We ran B2GP-PLYP-D3(BJ)//ωB97X-D3(BJ) on gaseous RhI(CO)3 (name: tricarbonyliodorhodium) (remark: not checked against measurements; probably a little low, as the bonds to iodine come out too short) and found that its E(neutral) − E(anion) with both at the neutral equilibrium geometry is 1.14 eV and its VDE of the anion is 2.67 eV.